First-principles data

When Ni_Ti (next to 9 Pd and 5 Ti) in Ti3Pd5 (space group P4/mmm) (1 in 12) is calculated with DFT (PBEsol), the density of states within about 0.4 eV of the Fermi level is 0.699 states/eV per atom. We ran r2SCAN meta-GGA on He_i^0 in Ta2NbMoB4 (space group Amm2) (24-atom cell) and found that its density of states within about 0.4 eV of the Fermi level is 0.334 states/eV per atom. When Cu2SiSe3 (space group Imm2) is calculated with r2SCAN meta-GGA, the density of states within about 0.4 eV of the Fermi level is 0.114 states/eV per atom. When Ir_Ti^0 in TiIrO4 (space group Pmn21) (48-atom cell) is calculated with HSE06 hybrid DFT, the density of states within about 0.4 eV of the Fermi level is 0.229 states/eV per atom. We ran TPSS on In_Mo in D019 MoIr3 (1 in 6) and found that its density of states within about 0.4 eV of the Fermi level is 0.528 states/eV per atom. When Ga_Au in Pd2Au (space group I4/mmm) (1 in 9) is calculated with HSE06 hybrid DFT, the density of states within about 0.4 eV of the Fermi level is 0.687 states/eV per atom. When Zr_i^0 in LaY14Zr (space group P4/mmm) (32-atom cell) is calculated with r2SCAN meta-GGA, the density of states within about 0.4 eV of the Fermi level is 1.414 states/eV per atom. When a neutral Mg vacancy (site 4 of 4) in Mg7In4Sn (space group P-3m1) (48-atom cell) is calculated with r2SCAN meta-GGA, the density of states within about 0.4 eV of the Fermi level is 0.345 states/eV per atom. When Hf substituting for Zr (8-fold site) in Zr5Ga3 (space group P63/mcm) (1 in 20) is calculated with HSE12s, the density of states within about 0.4 eV of the Fermi level is 0.670 states/eV per atom. We ran r2SCAN meta-GGA on I_S in HfTaSSe3 (space group P3m1) (1 in 4) (remark: doubtful: the average over energy may be far from the value at the Fermi level itself, and can even change the other way) and found that its density of states within about 0.4 eV of the Fermi level is 0.287 states/eV per atom. We ran r2SCAN meta-GGA on V_Nb^0 in Nb2In (space group I4/mmm) (27-atom cell) and found that its density of states within about 0.4 eV of the Fermi level is 0.826 states/eV per atom. When Pd15PtGe8Si8 (space group I4mm) is calculated with DFT (PBEsol), the density of states within about 0.4 eV of the Fermi level is 0.270 states/eV per atom. We ran r2SCAN meta-GGA on Au_Ru^0 (site 2 of 3) in Ru5AuGa6 (space group Immm) (24-atom cell) and found that its density of states within about 0.4 eV of the Fermi level is 0.240 states/eV per atom. When Rh2Co3Ni (space group C2/m) is calculated with HSE06 hybrid DFT, the density of states within about 0.4 eV of the Fermi level is 0.340 states/eV per atom, the spin polarisation near the Fermi level is -27.01 % and the largest spin moment on one atom is 2.309 μB. When Rh_Si in TaSi2 (space group P3112) (1 in 18) is calculated with r2SCAN+SOC, the density of states within about 0.4 eV of the Fermi level is 0.333 states/eV per atom. When Sc2C (space group P-3m1) is calculated with MN12-SX, the density of states within about 0.4 eV of the Fermi level is 0.629 states/eV per atom. We ran HSE12s on V_Ga^0 in MgScGa (space group P63/mmc) (36-atom cell) and found that its density of states within about 0.4 eV of the Fermi level is 0.325 states/eV per atom. When As_Sb in TiCu2Sb (space group P4/mmm) (1 in 8) is calculated with r2SCAN+D3(BJ), the density of states within about 0.4 eV of the Fermi level is 0.435 states/eV per atom. When In substituting for Pd in MoPd2 (space group I4/mmm) (1 in 18) is calculated with HSE06 hybrid DFT, the density of states within about 0.4 eV of the Fermi level is 0.568 states/eV per atom. When Zr substituting for V in VSi2 (space group P3212) (1 in 9) is calculated with r2SCAN+SOC, the density of states within about 0.4 eV of the Fermi level is 0.405 states/eV per atom. We ran r2SCAN meta-GGA on V_Cu^0 (site 4 of 4) in SrCu3 (space group C2/m) (36-atom cell) and found that its density of states within about 0.4 eV of the Fermi level is 0.434 states/eV per atom. When Al substituting for Zn (site 2 of 2) in ZnSbN (space group Cm) (1 in 10) is calculated with r2SCAN+D3(BJ) (remark: doubtful: the cell isn't fully relaxed), the density of states within about 0.4 eV of the Fermi level is 0.151 states/eV per atom. We ran r2SCAN meta-GGA on V_Al^0 (14-fold site) in ZrCu4Al8 (space group Immm) (26-atom cell) and found that its density of states within about 0.4 eV of the Fermi level is 0.276 states/eV per atom. When V_Y^0 (site 2 of 3) in LaY5As6 (space group C2/m) (36-atom cell) is calculated with DFT (PBEsol), the density of states within about 0.4 eV of the Fermi level is 0.312 states/eV per atom. We ran HSE06 hybrid DFT on V_Zr^0 (site 3 of 3) in Zr3MoSi2 (space group Pmc21) (24-atom cell) and found that its density of states within about 0.4 eV of the Fermi level is 0.590 states/eV per atom. When a neutral In vacancy in Ba2Pd3In (space group R-3m) (24-atom cell) is calculated with DFT (PBEsol), the density of states within about 0.4 eV of the Fermi level is 0.468 states/eV per atom. When V_Y^0 in YPtZnAl2 (space group I4mm) (25-atom cell) is calculated with DFT (PBEsol), the density of states within about 0.4 eV of the Fermi level is 0.495 states/eV per atom. When Hf5Sb3 (space group Fmmm) is calculated with r2SCAN meta-GGA, the density of states within about 0.4 eV of the Fermi level is 0.431 states/eV per atom. When BaRu2O6 (space group Pbam) is calculated with SCAN+rVV10, the density of states within about 0.4 eV of the Fermi level is 0.646 states/eV per atom. We ran DFT-LDA on Ag_Ta (3-fold site) in epsilon-TaN (space group P-62m) (16.7% Ag) and found that its density of states within about 0.4 eV of the Fermi level is 0.321 states/eV per atom. When SrPdSb (space group P63/mmc) is calculated with BEEF-vdW, the density of states within about 0.4 eV of the Fermi level is 0.700 states/eV per atom. We ran r2SCAN+rVV10+SOC on Mg4Pd3 (space group R-3) (remark: doubtful) and found that its density of states within about 0.4 eV of the Fermi level is 0.371 states/eV per atom.